Simulation summary

We ran DFT (r2SCAN) on P in the symmetric tilt Σ3(111)/[1-10] GB of fcc Cu (1 solute atom per 0.66 nm²) (remark: not checked against measurements) and found that its free-surface segregation energy from a substitutional site in bulk Cu (negative if bound) (solute at its most stable site on either fracture surface) is -1.04 eV.